{"compound": "Fe5Ni2Ir", "space_group": "I4/mmm", "method": "r²SCAN", "calculated Eg (with SOC) [eV]": 0.00}
{"compound": "V2Pt9Zn", "space_group": "P4/mmm", "method": "r²SCAN", "calculated Eg (with SOC) [eV]": 0.00}
{"compound": "Sc12Co6Pt", "space_group": "Im-3", "method": "r²SCAN", "calculated Eg (with SOC) [eV]": 0.00}
{"compound": "LaAu", "space_group": "Pnma", "method": "r²SCAN", "calculated Eg (with SOC) [eV]": 0.00}